Simulation summary

At the HSE06 level, the Fe interstitial in rhombohedral Bi2Se3 (remark: this charge state isn't settled) shows a shortest Fe–Se bond length, q = +3 of 2.34 Å and a shortest Fe–Se bond length, q = +2 of 2.67 Å.